Rb2 S4 Ti1 Zn1 in Fddd; HSE06; calculated smallest valence-to-conduction band separation at the same k-point: 3.46 eV; calculated band gap with SOC: 3.46 eV
F8 Sn1 Sr2 in Cm; HSE06; calculated smallest valence-to-conduction band separation at the same k-point: 6.70 eV; calculated band gap with SOC: 6.70 eV; calculated SOC-corrected minimum direct gap: 6.70 eV